## gaseous WCl5(OiPr), name: pentachloro(isopropoxo)tungsten
r2SCAN-D4//ωB97X-D3(BJ) results
remark: not checked against measurements
vertical ionization energy: 9.86 eV
vertical EA: 3.08 eV
adiabatic electron affinity (EA_a): 3.37 eV
anion VDE: 3.47 eV

## gaseous TaHCl4, name: tetrachlorohydridotantalum
ωB97M-V//ωB97X-D3(BJ) results
remark: not checked against measurements
vertical ionization energy: 10.85 eV
adiabatic ionization energy: 9.68 eV
vertical EA: 1.90 eV
adiabatic electron affinity (EA_a): 2.31 eV
anion VDE: 2.76 eV

## gaseous AlCl3(NCMe), name: (acetonitrile)trichloroaluminium
r2SCAN-D4//ωB97X-D3(BJ) results
remark: not checked against measurements
vertical ionization energy: 9.81 eV
adiabatic ionization energy: 9.60 eV
vertical EA: 0.19 eV
adiabatic electron affinity (EA_a): 1.39 eV
anion VDE: 2.98 eV

## gaseous Ta(NH2)3, name: triamidotantalum
PBE0-D3(BJ)//ωB97X-D3(BJ) results
remark: not checked against measurements
vertical ionization energy: 5.72 eV
adiabatic ionization energy: 5.44 eV

## gaseous TeH(tBu), name: (tert-butyl)hydridotellurium
CCSD(T)//ωB97X-D3(BJ) results
remark: not checked against measurements
vertical ionization energy: 8.09 eV
adiabatic ionization energy: 8.03 eV
electron affinity (adiabatic, anion in loosely held pieces): 0.20 eV
negative-ion vertical detachment energy (ion made up of loosely held fragments): 2.19 eV

## gaseous AlBr2I, name: dibromoiodoaluminium
B2GP-PLYP-D3(BJ)//ωB97X-D3(BJ) results
vertical ionization energy: 10.07 eV
adiabatic ionization energy: 9.77 eV

## gaseous HfCp2F, name: bis(cyclopentadienyl)fluorohafnium
ωB97M-V//ωB97X-D3(BJ) results
remark: not checked against measurements
vertical ionization energy: 5.83 eV
adiabatic ionization energy: 5.78 eV
adiabatic electron affinity (EA_a): 0.12 eV
anion VDE: 0.21 eV

## gaseous GeCl3Br, name: bromotrichlorogermane
ωB97M-V//ωB97X-D3(BJ) results
vertical ionization energy: 11.31 eV

## gaseous TaI, name: tantalum monoiodide
r2SCAN-D4//ωB97X-D3(BJ) results
remark: not checked against measurements; a ground state's spin is unsure
vertical ionization energy: 7.00 eV
adiabatic ionization energy: 6.95 eV

## gaseous AlMe2(NCO), name: (isocyanato)dimethylaluminium
ωB97M-V//ωB97X-D3(BJ) results
remark: not checked against measurements
vertical ionization energy: 10.02 eV
adiabatic ionization energy: 9.45 eV
adiabatic electron affinity (EA_a): 0.27 eV
anion VDE: 1.19 eV

## gaseous ZnCl2(OMe2), name: dichloro(dimethyl ether)zinc
r2SCAN-D4//ωB97X-D3(BJ) results
remark: not checked against measurements
vertical ionization energy: 10.06 eV
adiabatic ionization energy: 9.85 eV
electron affinity (adiabatic, anion in loosely held pieces): 0.73 eV
negative-ion vertical detachment energy (ion made up of loosely held fragments): 2.72 eV

## gaseous LiI, name: lithium iodide
r2SCAN-D4//ωB97X-D3(BJ) results
remark: not checked against measurements
vertical ionization energy: 8.46 eV
adiabatic ionization energy: 8.23 eV
vertical EA: 0.70 eV
adiabatic electron affinity (EA_a): 0.78 eV
anion VDE: 0.79 eV